DFT results

[rev-vdW-DF2] the reaction RhCl(CO)* → RhCl* + CO* on Rh(211) precovered with 15.0 O per nm², 1.07 nm² cell (remark: the search may have missed a lower arrangement of the layer): d(Rh–C) at the transition state for the bond being cleaved = 3.44 Å, modulus of the imaginary harmonic frequency of the transition structure on a rigid slab = 97 1/cm, transition-state net Bader charge of the adsorbate = 0.87 e, ZPE correction to the forward barrier = -0.07 eV